Simulation summary

r2SCAN+D3(BJ) gives CIN in Pmmn (1.5 GPa) a frequency of the lowest Γ-point optical mode (negative values denote imaginary frequencies) of 59.36 cm-1.
DFT (PBEsol) gives TiHfSr₃O₇ in I4mm a mh* (harmonic average over directions) of 1.388 m0.
hybrid DFT (HSE06) predicts that WMnC₂ in P6₃/mmc has a computed bandgap of 0.0 eV.
r2SCAN+D3(BJ) predicts that Al₃Ga₅Se₅S₃ in P3m1 (under uniaxial strain of -0.75% in the [1-100] direction) has a strain energy of 0.444 meV atom⁻¹ and a uniaxial stress σ (positive in tension) of -0.763 GPa.
DFT (PBEsol) predicts that La2MnCo3As4 in P-4m2 has a formation energy from the elements of -0.8 eV/atom.
GFN1-xTB (tight binding) predicts that 4H-SiC in P6₃mc has a mh* (harmonic average over directions) of 1.050 m0. Experiment gives it a hole mass of 1 m_e (4H, density-of-states).
DFT (r2SCAN) predicts that BiLiBa in P6₃/mmc (+3.6% shear deformation between [0001] and [1-100]) has a mh* (harmonic average over directions) of 0.202 m0, a strain energy of 3.354 meV atom⁻¹ and a σ_shear of 0.895 GPa.
DFT (r2SCAN) gives Ag₂LiF₄ in Fd-3m a V/N of 14 Å³ per atom.
r2SCAN+rVV10 predicts that InAgAuCo in I-4m2 (1.5 GPa) (remark: doubtful) has an average DOS within approximately ±0.4 eV of the Fermi level of 0.373 states/eV per atom and a largest atomic spin magnetic moment of 1.905 μ_B.
DFT (r2SCAN) gives V₂TiGe₂ in P4/mbm an average DOS within approximately ±0.2 eV of the Fermi level of 0.402 states/eV per atom.
r2SCAN+SOC predicts that HgPtSr₂ in R3m (remark: doubtful) has a mean magnitude of the group velocity on the Fermi surface of 5.042 10⁵ m/s.
DFT (r2SCAN) predicts that AgCoFeV in Pmmm (remark: doubtful: it relaxed to a cell whose proportions differ from the given one's by over 8%) has an average DOS within approximately ±0.2 eV of the Fermi level of 0.647 states/eV per atom, a mean magnitude of the group velocity on the Fermi surface of 3.618 10⁵ m/s, a spin polarization P close to the Fermi level of -12.77 %, a largest atomic spin magnetic moment of 2.824 μ_B and a mL (most magnetic element) of 0.054 μ_B.
HSE06+D3(BJ) predicts that InSiTe₃ in C2/m has a computed lowest direct band-gap energy E_dir of 1.198 eV.
optPBE-vdW gives PtMo₃S₇Te in Pm an average DOS within approximately ±0.4 eV of the Fermi level of 0.167 states/eV per atom.
DFT (r2SCAN) gives NaAgI6 in P-1 (remark: doubtful) a mh* (harmonic average over directions) of 0.957 m0.
DFT (r2SCAN) gives CrGa₂TeO₈ in Cmmm (biaxially strained by +2.4% in the (001) plane, cell otherwise fixed) a largest atomic spin magnetic moment of 2.164 μ_B and a ⟨σ∥⟩ (tension positive) of 9.872 GPa.